Compound	Symmetry	Method	Energy separation to the next valence band of the same spin [eV]
CrH2Br6	C2/c, monoclinic	r²SCAN+U+rVV10	0.00
La7ReCl12	R-3, rhombohedral	r²SCAN+rVV10	0.05
MgVO3	P-1	r²SCAN+U	0.00
CuPdCl4	P-1, triclinic	r²SCAN+rVV10	0.00